First-principles data

Q: What does ωB97X-D3(BJ) give for the gas-phase reaction HCl + Si(NH2)3 → H + SiCl(NH2)3 (second reactant: a molecular model of a K centre, which is a threefold Si with an unpaired electron; surface modeled: silicon nitride)?
A: The H-Cl distance (reacting bond in the first reactant) is 1.28 Å and the H-Cl Mayer bond order (reacting bond in the first reactant) is 0.99.

Task: estimate the ωB97X-D3(BJ) result for the reactant complex of the gas-phase silylation RhCl3 + SiH4 → Rh(SiH3)Cl2 + HCl (singlet).
Answer: H-Cl distance (bond that the reaction forms) 2.52 Å and H-Cl Mayer bond order (bond that the reaction forms) 0.03

Q: What does ωB97X-D3(BJ) give for the MoCl5···HOSiH2OSiH2OH reactant complex on the gas-phase pathway to Mo(OSiH2OSiH2OH)Cl4 + HCl (doublet; second reactant: a molecular model of a pair of neighbouring silanols; surface modeled: silica)?
A: The H-Cl distance (bond that the reaction forms) is 2.60 Å and the H-Cl Mayer bond order (bond that the reaction forms) is 0.00.

Q: What does ωB97X-D3(BJ) give for the TS of the protolysis WCl6(g) + HCOOH(g) → W(HCOO)Cl5(g) + HCl(g) (singlet path)?
A: The H-Cl distance (forming bond) is 1.37 Å and the H-Cl Mayer bond order (forming bond) is 0.77.

Q: What does ωB97X-D3(BJ) give for the gas-phase silyl-transfer TS leading from the reactants SiH3Cl and SiH4 to the products Si2H6 and HCl (singlet path)?
A: The H-Cl distance (forming bond) is 1.73 Å and the H-Cl Mayer bond order (forming bond) is 0.29.

Task: estimate the ωB97X-D3(BJ) result for the transition state of the gas-phase protolysis RhCl(CO)2 + CH3CH(CH3)OH → Rh(CH3CH(CH3)O)(CO)2 + HCl (singlet path).
Answer: H-Cl distance (forming bond) 1.51 Å and H-Cl Mayer bond order (forming bond) 0.62

Task: estimate the ωB97X-D3(BJ) result for the post-reactive complex for RhCl3 + SiH4 → Rh(SiH3)Cl2 + HCl (silylation, gas phase) (singlet).
Answer: H-Cl distance (bond that the reaction forms) 1.30 Å and H-Cl Mayer bond order (bond that the reaction forms) 0.89

Task: estimate the ωB97X-D3(BJ) result for the gas-phase silyl-transfer TS leading from the reactants MoO2Cl2 and SiH2Cl2 to the products MoO2(SiHCl2)Cl and HCl (singlet path).
Answer: H-Cl distance (forming bond) 1.43 Å and H-Cl Mayer bond order (forming bond) 0.58

Q: What does ωB97X-D3(BJ) give for the reactant complex of the gas-phase protolysis Ni(tmeda)Cl2 + HCOOH → Ni(tmeda)(HCOO)Cl + HCl (triplet; tmeda: tetramethylethylenediamine)?
A: The H-Cl distance (bond that the reaction forms) is 2.01 Å and the H-Cl Mayer bond order (bond that the reaction forms) is 0.17.

Task: estimate the ωB97X-D3(BJ) result for the reactant complex of the gas-phase protolysis MoCl5 + N2H4 → Mo(NH2NH)Cl4 + HCl (doublet).
Answer: H-Cl distance (bond that the reaction forms) 2.54 Å and H-Cl Mayer bond order (bond that the reaction forms) 0.03

Q: What does ωB97X-D3(BJ) give for the encounter complex in the gas-phase protolytic reaction of RhCl(CO)2 with HCOOH yielding Rh(HCOO)(CO)2 and HCl (singlet)?
A: The H-Cl distance (bond that the reaction forms) is 1.92 Å and the H-Cl Mayer bond order (bond that the reaction forms) is 0.22.

Task: estimate the ωB97X-D3(BJ) result for the gas-phase reaction SiCl3(CH2CH2CH3) + Si(OH)(OSiH3)3 → Si(OSiH3)3(OSiCl2(CH2CH2CH3)) + HCl (second reactant: a molecular model of a lone silanol; surface modeled: silica).
Answer: H-Cl distance (new bond in the second product) 1.28 Å and H-Cl Mayer bond order (new bond in the second product) 0.99

Q: What does ωB97X-D3(BJ) give for the gas-phase silyl-transfer TS leading from the reactants SiCl(CH3)3 and SiH4 to the products CH3Si(CH3)2SiH3 and HCl (singlet path)?
A: The H-Cl distance (forming bond) is 1.84 Å and the H-Cl Mayer bond order (forming bond) is 0.21.

Task: estimate the ωB97X-D3(BJ) result for the encounter complex in the gas-phase protolytic reaction of MoCl5 with CH3OH yielding Mo(CH3O)Cl4 and HCl (doublet).
Answer: H-Cl distance (bond that the reaction forms) 2.47 Å and H-Cl Mayer bond order (bond that the reaction forms) 0.03

Q: What does ωB97X-D3(BJ) give for the reactant complex of the gas-phase addition Nb((CH3)3CN)(N(CH3)2)3 + HCl → Nb((CH3)3CNH)(N(CH3)2)3Cl (singlet)?
A: The H-Cl distance (bond that the reaction breaks) is 1.35 Å, the H-Cl Mayer bond order (bond that the reaction breaks) is 0.82, the Nb-Cl distance (bond that the reaction forms) is 3.80 Å, the Nb-Cl Mayer bond order (bond that the reaction forms) is 0.11, the H-N distance (bond that the reaction forms) is 1.72 Å and the H-N Mayer bond order (bond that the reaction forms) is 0.09.

Task: estimate the ωB97X-D3(BJ) result for the transition state of the gas-phase reaction HfCp2Cl2 + SiF(OH)(OSiH3)2 → Hf(OSiF(OSiH3)2)Cp2Cl + HCl (singlet path; second reactant: a molecular model of a silanol beside a fluoride; surface modeled: silica).
Answer: H-Cl distance (forming bond) 1.64 Å and H-Cl Mayer bond order (forming bond) 0.44

Q: What does ωB97X-D3(BJ) give for the encounter complex in the gas-phase protolytic reaction of BCl3 with NH3 yielding BCl2NH2 and HCl (singlet)?
A: The H-Cl distance (bond that the reaction forms) is 2.88 Å and the H-Cl Mayer bond order (bond that the reaction forms) is 0.00.

Q: What does ωB97X-D3(BJ) give for the TS of the protolysis WOCl4(g) + H2O2(g) → WO(OOH)Cl3(g) + HCl(g) (singlet path)?
A: The H-Cl distance (forming bond) is 1.49 Å and the H-Cl Mayer bond order (forming bond) is 0.59.

Task: estimate the ωB97X-D3(BJ) result for the gas-phase abstraction GeCl4 + H → GeCl3 + HCl.
Answer: H-Cl distance (new bond in the second product) 1.28 Å and H-Cl Mayer bond order (new bond in the second product) 0.99

Q: What does ωB97X-D3(BJ) give for the transition state of the gas-phase protolysis HfCl4 + CH3OH → Hf(CH3O)Cl3 + HCl (singlet path)?
A: The H-Cl distance (forming bond) is 1.40 Å and the H-Cl Mayer bond order (forming bond) is 0.72.

Task: estimate the ωB97X-D3(BJ) result for the encounter complex in the gas-phase protolytic reaction of MoCl4 with HCOOH yielding Mo(HCOO)Cl3 and HCl (triplet).
Answer: H-Cl distance (bond that the reaction forms) 2.11 Å and H-Cl Mayer bond order (bond that the reaction forms) 0.14

Task: estimate the ωB97X-D3(BJ) result for the gas-phase abstraction TiCl3 + H → TiCl2 + HCl.
Answer: H-Cl distance (new bond in the second product) 1.28 Å and H-Cl Mayer bond order (new bond in the second product) 0.99

Task: estimate the ωB97X-D3(BJ) result for the TS of the protolysis SiHCl3(g) + H2O2(g) → SiHCl2OOH(g) + HCl(g) (singlet path).
Answer: H-Cl distance (forming bond) 1.65 Å and H-Cl Mayer bond order (forming bond) 0.42

Q: What does ωB97X-D3(BJ) give for the gas-phase reaction HfCl4 + Si(NH2)4 → Hf(NHSi(NH2)3)Cl3 + HCl (second reactant: a molecular model of an amino group; surface modeled: silicon nitride)?
A: The H-Cl distance (new bond in the second product) is 1.28 Å and the H-Cl Mayer bond order (new bond in the second product) is 0.99.

Task: estimate the ωB97X-D3(BJ) result for the TS of the protolysis SiCl4(g) + H2O2(g) → SiCl3OOH(g) + HCl(g) (singlet path).
Answer: H-Cl distance (forming bond) 1.62 Å and H-Cl Mayer bond order (forming bond) 0.44

Q: What does ωB97X-D3(BJ) give for the TS of the protolysis MoCl5(g) + CH3OH(g) → Mo(CH3O)Cl4(g) + HCl(g) (doublet path)?
A: The H-Cl distance (forming bond) is 1.45 Å and the H-Cl Mayer bond order (forming bond) is 0.64.